[HISS] Zn2HgMgTe4 [P-4m2]: lowest q = 0 optical phonon frequency ν_opt (minus sign if imaginary) = 32.75 cm^-1
[rVV10] ordered TiS1.25Te0.75 [P3m1], at the lattice parameters of Sn4S5Te3: mean distance to the closest neighbouring atom = 2.641 Å, average nearest-neighbor distance at the 6-coordinate Ti site = 2.661 Å
[r²SCAN] Ta2FeCoPd4 [Cmmm] (remark: without LO-TO splitting): highest Γ-point phonon frequency = 251 cm^-1
[GGA-PBEsol] MnBaSO [P2_1/m]: enthalpy of formation = -1.83 eV/atom
[GW (G0W0@PBE)] WPbCa2O6 [C2/m]: computed band-gap energy = 2.76 eV
[rVV10] Bi4SnSe7 [P-3m1]: enthalpy of formation = -0.40 eV/atom
[LDA] ZrTiSnS6 [P3m1]: hole effective mass (harmonic mean over directions) = 0.816 m₀
[LDA (VWN)] Y3AsTe2 [P-3m1], -0.75% biaxial strain in the (0001) plane: average DOS within approximately ±0.2 eV of the Fermi level = 0.486 states/eV per atom
[PET-OMat-S (machine-learned potential)] CaAg3Si2 [P6/mmm]: bulk modulus = 74 GPa
[r²SCAN] TiRuCN [R-3m]: computed band-gap energy = 0.00 eV
[r²SCAN] InCu2Rh [P4/mmm], +1.2% [001] uniaxial strain: lowest q = 0 optical phonon frequency ν_opt (minus sign if imaginary) = 120.3 cm^-1
[GGA-PBEsol] Ag7Co [I4/mmm] (remark: not the ground state): transverse sound velocity vt of the polycrystalline aggregate = 1.937 km s⁻¹, Debye characteristic temperature from elastic data = 257.6 K
[r²SCAN] AlGa2BSb4 [P-42m]: computed smallest valence-to-conduction band gap at the same k-point = 0.516 eV
[HSE06] Al2AuNb [P4/mmm], biaxially strained by -1% in the (100) plane: volume per atom = 15.9 Å³/atom
[GGA-PBEsol] Li4W5Ta [Cmmm]: transverse sound velocity vt of the polycrystalline aggregate = 1.725 km s⁻¹, Debye characteristic temperature from elastic data = 229.0 K
[MACE-MPA-0 (machine-learned potential)] MgCaTe2 [R-3m]: Hill-averaged shear modulus GH = 24.78 GPa, Hill-averaged Young's modulus = 61.93 GPa, elastic stiffness c11 = 73.53 GPa, elastic stiffness c12 = 26.20 GPa, elastic stiffness c13 = 24.23 GPa, elastic stiffness c33 = 74.68 GPa